Sn4Ge7Si (P3m1) by r²SCAN → formation energy 0.11 eV/atom